Calculated properties

Q: What does PBEsol give for BaMnAs (P4/nmm)?
A: The net magnetic moment μ is 0.61 Bohr magnetons per atom.

Q: What does HSE06 give for Sn2Cr3Te8 (C2/m)?
A: The net magnetic moment μ is 0.68 Bohr magnetons per atom.

Q: What does r2SCAN give for NiAuCo3In (P-6m2)?
A: The net magnetic moment μ is 0.97 Bohr magnetons per atom.

Q: What does PBEsol give for Ni5PdAl2 (I4/mmm)?
A: The net magnetic moment μ is 0.17 Bohr magnetons per atom.

Task: estimate the r2SCAN+SOC result for LiMnAu2 (Fm-3m).
Answer: net magnetic moment μ 1.09 Bohr magnetons per atom

Task: estimate the PBEsol result for Ba2FeBiO6 (Fm-3m) (remark: not the ground state).
Answer: net magnetic moment μ 0.30 Bohr magnetons per atom

Q: What does r2SCAN give for RhNiAl (P3m1) (remark: doubtful)?
A: The net magnetic moment μ is 0.29 Bohr magnetons per atom.

Task: estimate the LDA+U result for MnO2 (Pnnm).
Answer: net magnetic moment μ 0.00 Bohr magnetons per atom

Task: estimate the AM05 result for Fe2Pd3Ni3 (Pm) (+0.75% biaxial strain in the (001) plane).
Answer: net magnetic moment μ 1.05 Bohr magnetons per atom

Q: What does BEEF-vdW give for V2MnSn5Si (C2) (+3.6% biaxial strain in the (001) plane, other dimensions held)?
A: The net magnetic moment μ is 0.52 Bohr magnetons per atom.

Task: estimate the HSE06 result for Sr2Ag2NiO2Se2 (I4/mmm).
Answer: net magnetic moment μ 0.22 Bohr magnetons per atom

Task: estimate the vdW-DF2 result for Mn3Co2Pt3Ni4 (P2/m) (+3.38% shear strain between [100] and [010]).
Answer: net magnetic moment μ 1.32 Bohr magnetons per atom

Task: estimate the optB86b-vdW+SOC result for MnPt2Sn (Fm-3m).
Answer: net magnetic moment μ 1.01 Bohr magnetons per atom

Q: What does mBEEF give for MgRhF6 (R-3)?
A: The net magnetic moment μ is 0.12 Bohr magnetons per atom.

Task: estimate the PBEsol result for Co3Sn4 (C2/m) (spins alternating (010) planes).
Answer: net magnetic moment μ 0.00 Bohr magnetons per atom

Q: What does PBEsol give for Mn3NbIn8 (P3m1) (at 10 GPa)?
A: The net magnetic moment μ is 0.91 Bohr magnetons per atom.